Calculated properties

We ran r2SCAN+rVV10 on Ho3GeTe2 (space group No. 70) and found that its bulk modulus is 71 GPa.